transition-state theory on r2SCAN+rVV10 run on a single Cu adatom at an A step (with a square microfacet), with Ni in every second site of its edge, of Cu(111) (remark: this method missed its lab check on barriers; the added element's arrangement is assumed; the prefactor is assumed, and may be tenfold off) finished: interlayer mass-transport rate per path, exchange mechanism, downward, at 25 °C = 22000 s⁻¹, interlayer mass-transport rate per path, exchange mechanism, downward, at 100 °C = 880000 s⁻¹, interlayer mass-transport rate per path, exchange mechanism, downward, at 250 °C = 5.8e+07 s⁻¹, interlayer mass-transport rate per path, exchange mechanism, downward, at 400 °C = 5.9e+08 s⁻¹
transition-state theory on r2SCAN+rVV10 with RPBE's prefactor run on single Ni adatom at an A-type step on Ni(111) (remark: this method missed its lab check on barriers; the prefactor is assumed, and may be tenfold off) finished: interlayer mass-transport rate per path, exchange mechanism, downward, at 25 °C = 2.9e+06 s⁻¹, interlayer mass-transport rate per path, exchange mechanism, downward, at 100 °C = 4.4e+07 s⁻¹, interlayer mass-transport rate per path, exchange mechanism, downward, at 250 °C = 9.9e+08 s⁻¹, interlayer mass-transport rate per path, exchange mechanism, downward, at 400 °C = 5.6e+09 s⁻¹
transition-state theory on r2SCAN+rVV10 run on one adsorbed Ir atom at a B-type step (triangular microfacet) of Ir(111) with an alternating Ir–W step edge (remark: this method missed its lab check on barriers; the added element's arrangement is assumed; the prefactor is assumed, and may be tenfold off) finished: interlayer mass-transport rate per path, exchange mechanism, downward, at 25 °C = 0.28 s⁻¹, interlayer mass-transport rate per path, exchange mechanism, downward, at 100 °C = 110 s⁻¹, interlayer mass-transport rate per path, exchange mechanism, downward, at 250 °C = 110000 s⁻¹, interlayer mass-transport rate per path, exchange mechanism, downward, at 400 °C = 4.8e+06 s⁻¹
transition-state theory on r2SCAN+rVV10 with PBEsol's prefactor run on Ti monomer at an A step (square microfacet) on Ru(0001) (remark: this method missed its lab check on barriers; the slab's magnetism may be an artefact; the prefactor is assumed, and may be tenfold off) finished: interlayer mass-transport rate per path, exchange mechanism, downward, at 25 °C = 1e+07 s⁻¹, interlayer mass-transport rate per path, exchange mechanism, downward, at 100 °C = 1.4e+08 s⁻¹, interlayer mass-transport rate per path, exchange mechanism, downward, at 250 °C = 2.6e+09 s⁻¹, interlayer mass-transport rate per path, exchange mechanism, downward, at 400 °C = 1.4e+10 s⁻¹
transition-state theory on PBEsol with r2SCAN+rVV10's prefactor run on single Mo adatom at a step along the close-packed direction of Mo(110) (remark: the same calculation in r2SCAN+rVV10 missed its lab check on barriers; the prefactor is assumed, and may be tenfold off) finished: interlayer mass-transport rate per path, exchange mechanism, downward, at 25 °C = 20 s⁻¹, interlayer mass-transport rate per path, exchange mechanism, downward, at 100 °C = 3200 s⁻¹, interlayer mass-transport rate per path, exchange mechanism, downward, at 250 °C = 1.1e+06 s⁻¹, interlayer mass-transport rate per path, exchange mechanism, downward, at 400 °C = 2.7e+07 s⁻¹
transition-state theory on PBEsol with r2SCAN+rVV10's prefactor run on lone aluminum adatom at an A step on Al(111) whose edge has silicon in every second site (remark: the same calculation in r2SCAN+rVV10 missed its lab check on barriers; the adatom is metastable, as it's lower once it enters or rearranges the surface; the added element's arrangement is assumed; the prefactor is assumed, and may be tenfold off; only a scale, as the barrier is under 3 kT) finished: interlayer mass-transport rate per path, exchange mechanism, downward, at 25 °C = 2.1e+12 s⁻¹, interlayer mass-transport rate per path, exchange mechanism, downward, at 100 °C = 2.3e+12 s⁻¹, interlayer mass-transport rate per path, exchange mechanism, downward, at 250 °C = 2.5e+12 s⁻¹, interlayer mass-transport rate per path, exchange mechanism, downward, at 400 °C = 2.7e+12 s⁻¹
transition-state theory on r2SCAN+rVV10 with PBEsol's prefactor run on one adsorbed Rh atom at a B-type step (triangular microfacet) of Rh(111) with an alternating Rh–Ni step edge (remark: this method missed its lab check on barriers; functionals disagree on its spin; the slab's magnetism may be an artefact; the added element's arrangement is assumed; the prefactor is assumed, and may be tenfold off) finished: interlayer mass-transport rate per path, exchange mechanism, downward, at 25 °C = 5.2e+10 s⁻¹, interlayer mass-transport rate per path, exchange mechanism, downward, at 100 °C = 1.1e+11 s⁻¹
transition-state theory on r2SCAN+rVV10 with RPBE's prefactor run on single Cu adatom at a B step (with a triangular microfacet) of fcc Co(111) (remark: this method missed its lab check on barriers; the prefactor is assumed, and may be tenfold off) finished: interlayer mass-transport rate per path, exchange mechanism, downward, at 25 °C = 4.6e+08 s⁻¹, interlayer mass-transport rate per path, exchange mechanism, downward, at 100 °C = 2.4e+09 s⁻¹, interlayer mass-transport rate per path, exchange mechanism, downward, at 250 °C = 1.5e+10 s⁻¹, interlayer mass-transport rate per path, exchange mechanism, downward, at 400 °C = 4.4e+10 s⁻¹